Computed values

Experimentally, bulk FeCo (phase not stated) has a band gap of 0 eV (metallic, no gap). When FeCo (010) [#65] (8.0-Å-thick slab) is calculated with DFT-PBE, the calculated E_gap is 0.0 eV.
When an As substitutional on S (site 5 of 8) in MoWTi2S8 [#156] (site fraction 1/24) is calculated with PBE+D3(BJ), the near-Fermi-level density of states (DOS, window half-width ≈ 0.4 eV) is 0.331 states/eV per atom.
We ran vdW-DF2 on the (010) surface of Ta2O5 [Cmmm] (6.6 Å film) and found that its ionisation energy is 5.7 eV.
Measurements on Zn (P63/mmc) find a = 2.66, c = 4.96 Å (hcp) and a density of 7.14 g/cm³ (hexagonal close-packed). When hcp zinc metal [#194] is calculated with DFT-PBEsol, the lattice parameter a is 2.607 Å, the calculated density is 7.644 g/cc, the mean NN distance is 2.607 Å and the mean bond length at the Zn site for 12-fold coordination is 2.725 Å.
When an O substitutional on N (site 2 of 3) in Ti4HfN5 [#166] (site fraction 1/20) is calculated with DFT-PBEsol, the lattice parameter a is 3.024 Å, the c-axis lattice parameter is 36.91 Å, the ⟨dNN⟩ (dopant site, 6-fold coordination) is 2.231 Å and the relative change in volume per atom is 0.111 %.
We ran DFT-PBE on CuZrSi2 (100) [#129] (7.4-Å-thick slab) (remark: doubtful: it includes the strain energy of another functional's geometry) and found that its specific surface energy is 1.9 J/m².
We ran DFT-PBE on IrRu (11-20) [#187] (9.6-Å-thick slab) and found that its work function Φ is 4.7 eV.
We ran r2SCAN+D3(BJ) on Nb3TaS4Se4 [#156] (remark: doubtful) and found that its near-Fermi-level density of states (DOS, window half-width ≈ 0.4 eV) is 0.661 states/eV per atom.
Measurements on undoped LiTaO3 (R3c) find a band gap of 4.7 eV. When W substituting for Ta in ferroelectric LiTaO3 [R3c] (1 in 8) is calculated with DFT-PBE, the calculated maximum gap around the Fermi energy is 2.987 eV and the calculated E_LUMO − E_HOMO is 0.000 eV.
We ran DFT (LDA) on an As substitutional on S (next to 3 Nb) in MoNbSSe3 [#156] (site fraction 1/6) (remark: doubtful: it includes the strain energy of another functional's geometry) and found that its substitution energy E_sub is 2.3 eV.
Measurements on Al3Pt2 (P-3m1) find a = 4.208, c = 5.172 Å (Ni2Al3 type). When Al3Pt2 [#164] is calculated with DFT-PBE, the lattice parameter a is 4.235 Å and the c-axis lattice parameter is 5.243 Å.
We ran r2SCAN+rVV10 on GaBiO3 [#161] and found that its ΔHf is -1.7 eV atom⁻¹.
When a Cl substitutional on C (next to 6 Ti) in WTi7C4 [#160] (site fraction 1/8) is calculated with DFT-r2SCAN, the substitution energy E_sub is 2.1 eV.
We ran PBE+D3(BJ) on a sheet of 3R-NbS2 [R3m] (2 layers) and found that its mean NN distance is 2.467 Å, its thickness between the outermost atoms is 9.068 Å and its average spacing between neighboring layers is 5.931 Å.
When a neutral native Se interstitial in Al4Se3S [#156] (relative to the pure elements, supercell of 32 atoms) is calculated with PBE+D3 (remark: doubtful: it includes the strain energy of another functional's geometry), the E_f is -0.2 eV.
When a two-dimensional crystal of BiSbSTe2 [#160] (layer count 2) is calculated with r2SCAN+D3(BJ), the directionally averaged hole effective mass (harmonic mean) is 0.349 m₀.
We ran SevenNet-0 (machine-learned potential) on Nb2CO [#187] and found that its bulk modulus K is 243 GPa.
We ran DFT-r2SCAN on neutral O in an interstitial position in Hf5CN4 [#166] (relative to the pure elements, supercell of 30 atoms) (remark: doubtful) and found that its E_f is -1.0 eV.
When the (010) surface of Ga3AlAs4 [Cm] (9.9 Å film) is calculated with DFT-PBE (remark: doubtful: it includes the strain energy of another functional's geometry), the specific surface energy is 0.5 J/m².
When a neutral Si vacancy (site 9 of 10) in GeCSi10 [P1] (36-atom cell, from the pure elements) is calculated with DFT (LDA) (remark: doubtful: it includes the strain energy of another functional's geometry), the E_f is 3.3 eV.
We ran DFT-PBEsol on Ga2In2As3Sb (010) [#8] (8.5-Å-thick slab) and found that its electron affinity χ is 4.0 eV.
We ran DFT-PBEsol on potassium yttrium tetrafluoride (11-20) [#166] (6.0-Å-thick slab) and found that its specific surface energy is 0.4 J/m².
We ran rigid-ion Morse (force field) on the (010) surface of MgZnO2 [Cmmm] (11.6 Å film) and found that its specific surface energy is 2.9 J/m².
When AgCo (11-20) [#187] (8.1-Å-thick slab) is calculated with DFT-PBE, the specific surface energy is 0.9 J/m².